r²SCAN gives the Re_Mo defect in TaMoFe4 (F-43m, no. 216) (1 in 4) a substitution energy of -0.21 eV.
rVV10 predicts that a sheet of DySI (Pmmn) (2 layers) (remark: not the ground state; doubtful: the cells may be in different spin or electronic states, so their differences needn't come from the stated change) has a cleavage energy of 0.22 J/m2.
Experimentally, undoped InAs (sphalerite, F-43m) has a band gap of 0.36 eV (at Γ). r²SCAN gives the Ca_In defect in zinc-blende InAs (1 in 16) a theoretical widest gap near the Fermi level of 0.262 eV and a theoretical gap between filled and empty levels of 0.000 eV.
PET-OMat-S (machine-learned potential) predicts that the (11-20) face of KHoS2 (R-3m, no. 166) (4.0 Å film) (remark: not the ground state) has a surface energy of 0.47 J/m2.
PBEsol gives La2Pd3Zn4Al (P-4m2) a density of states within about 0.4 eV of the Fermi level of 0.550 states/eV per atom.
r²SCAN gives the Sc_Sr defect (7-fold site) in Sr4HgPb2 (R-3m, no. 166) (1 in 16) (remark: doubtful: the moment doesn't fit the electron count, so bands are partly filled on this k-mesh) a net spin moment of the cell of 0.556 μB and a largest spin moment on one atom of 0.146 μB.
r2SCAN+SOC predicts that Sc6Sn2Si (P-62m, no. 189) (remark: doubtful: it includes the strain energy of another functional's geometry) has a formation energy of -0.67 eV/atom.
r2SCAN+D3(BJ) gives a neutral Br vacancy (site 2 of 2) in TiBr2 (C2/m) (36-atom cell) a net spin moment of the cell of 1 μB and a largest spin moment on one atom of 1.162 μB.
HSE06 predicts that the Li_Sb defect in tetradymite-type Sb2SeTe2 (R-3m, no. 166) (1 in 14) (remark: doubtful: it includes the strain energy of another functional's geometry) has a substitution energy of -0.76 eV.
PBEsol predicts that the (10-10) face of Cu2FeAlO4 (P-3m1, no. 164) (9.8 Å film) (remark: doubtful: the run may have ended in a false, metastable or unconverged electronic or spin state) has a magnetic moment of 0.25 μB/atom.
r2SCAN+SOC predicts that the (10-10) face of Ba2Pt4InSn (P-3m1, no. 164) (8.0 Å film) (remark: doubtful) has a density of states within about 0.2 eV of the Fermi level of 0.381 states/eV per atom.
N12 predicts that the neutral H_i defect in Ga2MnWO8 (Cmmm, no. 65) (24-atom cell, from the pure elements) (remark: doubtful: it includes the strain energy of another functional's geometry) has a formation energy of -0.80 eV.